First-principles data

bixbyite In2O3 (Ia-3), Y on In's site, charge +1, spin 1/2, on the In site with 6 O at a mean 2.19 Å, about C2 symmetry, nucleus: In with 5 O at 2.10 to 2.20 Å, 2.53 Å from the atom with the most spin, mean of 2 alike by r2SCAN on HSE06 geometries → NQCC of ¹¹⁵In -117 MHz, local spin population from Voronoi analysis -0.003 electrons